Within r2SCAN, Sc4Al4O11 (P1) is found to have a r2SCAN electronic dielectric constant of 5.07.
defect chalcopyrite mercury gallium selenide was studied in r2SCAN, where its r2SCAN electronic dielectric constant equals 7.53.
Within r2SCAN, scandium zirconate (Sc4Zr3O12) (P-1) is found to have a r2SCAN electronic dielectric constant of 4.60.
luzonite-type InGa3P4 (P-43m) was studied in r2SCAN, where its r2SCAN electronic dielectric constant equals 9.54.
rooseveltite (bismuth arsenate) was studied in r2SCAN, where its r2SCAN electronic dielectric constant equals 4.56.
the beryllium indium aluminum telluride BeInAlTe4 (I-4) was studied in r2SCAN, where its r2SCAN electronic dielectric constant equals 7.83.
Ag2HgGeS4 (Pc) was studied in r2SCAN, where its r2SCAN electronic dielectric constant equals 7.34.
the scandium indium selenide ScInSe2 (R-3m) was studied in r2SCAN, where its r2SCAN electronic dielectric constant equals 10.48.
ZnGa4Sb4Te (R3m) was studied in r2SCAN, where its r2SCAN electronic dielectric constant equals 13.60.
cristobalite-type boron arsenate (I-4) was studied in r2SCAN, where its r2SCAN electronic dielectric constant equals 2.86.
Within r2SCAN, the zinc tin niobium oxide ZnSnNb2O8 (C2/c) is found to have a r2SCAN electronic dielectric constant of 4.96.
Within r2SCAN, ZnGeTeO6 (P312) is found to have a r2SCAN electronic dielectric constant of 3.90.
Within r2SCAN, Ba3NbAs3O (Pnma) is found to have a r2SCAN electronic dielectric constant of 6.92.
Within r2SCAN, Cu2CdSiTeS3 (Pmn21) is found to have a r2SCAN electronic dielectric constant of 7.78.
MgSi2O5 (Pbam) was studied in r2SCAN, where its r2SCAN electronic dielectric constant equals 3.05.
CaScAlSiO6 (P21/c) was studied in r2SCAN, where its r2SCAN electronic dielectric constant equals 3.16.
zirconium(IV) sulfate (Zr(SO4)2) (Pnma) was studied in r2SCAN, where its r2SCAN electronic dielectric constant equals 3.28.
Cu2ZnSiSe2S2 (C2) was studied in r2SCAN, where its r2SCAN electronic dielectric constant equals 7.48.
Within r2SCAN, Li2BeSiS4 (I-4) is found to have a r2SCAN electronic dielectric constant of 4.36.
α-strontium aluminate was studied in r2SCAN, where its r2SCAN electronic dielectric constant equals 2.77.
Cu2ZnSiSe3S (Cm) was studied in r2SCAN, where its r2SCAN electronic dielectric constant equals 7.90.
PbGeTeO6 (P312) was studied in r2SCAN, where its r2SCAN electronic dielectric constant equals 4.07.
Within r2SCAN, AlGeO3 (P-31m) is found to have a r2SCAN electronic dielectric constant of 3.30.
the cadmium zinc selenide CdZn4Se5 (I-4) was studied in r2SCAN, where its r2SCAN electronic dielectric constant equals 6.44.